Calculated properties

Compound	Case	Functional	Remark	(+1/0) charge transition level above the VBM of 4H-SiC [eV]	(0/-1) charge transition level above the VBM of 4H-SiC [eV]
C on Si's site with added H near the interface of nitrided SiO2 on 4H-SiC(11-20)	0.9 Å into the 4H-SiC from interface 1	TASK	one site in one model; the passivant doesn't stay bonded at the defect; the same calculation in HSE06 missed its lab check	1.94	1.96